Crystal, Symmetry, Functional, "Energy of mixing ΔE_mix (reference states: BeZn2SeTe2 and MgZn2SeTe2, both in space group Imm2) [meV per atom]"
MgBeZn4Se2Te4, Cm, HSE06, 3.378